monoclinic Sr4AlGaTe8 [No. 6]; TM (remark: doubtful: it includes the strain energy of another functional's geometry); ΔEf -1.1 eV/atom
CoMg2In2 [P4/mmm]; LAK; ΔEf 0.3 eV/atom
triclinic Li5CuO4 [No. 2]; r2SCAN-L (remark: doubtful: it includes the strain energy of another functional's geometry); ΔEf -1.7 eV/atom
cubic Zr3V3C [No. 227]; r2SCAN; ΔEf -0.2 eV/atom
monoclinic Y2ScWHf3N8 [No. 12]; OFR2 (remark: doubtful: it includes the strain energy of another functional's geometry); ΔEf -1.7 eV/atom
orthorhombic Zr4N4AtI3 [No. 42]; rev-vdW-DF2; ΔEf -1.6 eV/atom
CsUHfTe5 [Pmma]; r2SCAN; ΔEf -1.1 eV/atom
TlHfS2F [P21/m]; SevenNet-0 (machine-learned potential); ΔEf -1.8 eV/atom